When Y10Ge3Sb3 [P-62m] is calculated with r2SCAN (remark: metallic, and in good metals electrons carry most of the heat), the bulk over shear modulus is 1.53, the longitudinal sound speed is 4.83 km/s, the transverse sound speed is 2.85 km/s, the mean sound speed is 3.16 km/s, the Debye temperature is 316 K and the minimum lattice thermal conductivity is 0.66 W/(m K).
We ran r2SCAN on orthorhombic Ag4 Ba3 In4 [Immm] and found that its width of hyperbolic range is 0.00 eV and its mean interband ε2 from 800 to 2500 nm is 37.